{"compound": "amorphous In-Ga-Zn-O (In:Ga:Zn = 1:3:6)", "system": "Zn atom (neighbours O at 1.89 and 1.90 Å; nearest metal Zn at 2.63 Å; 1.75 Å from the defect) with the most spin in its sphere at an O vacancy with one H 4.0 Å away (charge 0; as H on metal; the missing O was bonded to 1 Ga and 3 Zn; the metals nearest to the vacant site are Zn at 1.6 Å, Zn at 1.7 Å, Zn at 1.8 Å, Zn at 3.5 Å and Zn at 3.5 Å)", "method": "HSE06 on r2SCAN geometries", "remark": "a learned potential made the glass; this form is never the stable one in HSE06", "net s spin on the atom (in its PAW sphere) [electrons]": 0.107, "net p spin on the atom (in its PAW sphere) [electrons]": 0.073, "net d spin on the atom (in its PAW sphere) [electrons]": 0.005}
{"compound": "amorphous InGaZnO4", "system": "H atom (neighbours Zn at 1.64 Å (which has 3 O), In at 1.98 Å (5 O); nearest O at 2.70 and 2.76 Å) at an O vacancy holding one H (charge 0; as H on metal; the missing O was bonded to 3 In and 1 Zn; nearest metals Zn at 1.8 Å, In at 2.2 Å, In at 2.4 Å, In at 2.6 Å and Zn at 3.0 Å)", "method": "r2SCAN meta-GGA", "remark": "a learned potential made the glass; it may ionize in a larger cell; this form is never the stable one in HSE06", "net s spin on the atom (in its PAW sphere) [electrons]": 0.002}
{"compound": "a-GaZnO (Ga:Zn = 1:1)", "system": "Zn atom (neighbours O at 1.90, 1.99, 2.01 and 2.07 Å; nearest metal Zn at 2.81 Å; 4.48 Å from the defect) at an O vacancy holding one H (charge 0; as H on metal; the missing O was bonded to 2 Ga and 1 Zn; nearest metals Ga at 1.8 Å, Ga at 1.8 Å, Ga at 3.5 Å, Zn at 3.6 Å and Zn at 3.6 Å)", "method": "r2SCAN meta-GGA", "remark": "a learned potential made the glass; this form is never the stable one in HSE06", "net s spin on the atom (in its PAW sphere) [electrons]": 0.003, "net p spin on the atom (in its PAW sphere) [electrons]": 0.002, "net d spin on the atom (in its PAW sphere) [electrons]": 0.001}